DFT results

Crystal, System, Method, Result
gas-phase proton-transfer reaction RhF6 + CH3CH2OH → Rh(CH3CH2O)F5 + HF, -, ωB97X-D3(BJ), H–F internuclear separation for the new bond in the second-listed product 0.93 Å; MBO(H–F) for the new bond in the second product 0.97
encounter complex of RhF6 and CH3C(O)OH in the gas-phase protolysis yielding Rh(CH3C(O)O)F5 and HF, quartet state, ωB97X-D3(BJ), H–F separation for the bond created by the reaction 1.14 Å; MBO(H–F) for the bond formed during the reaction 0.51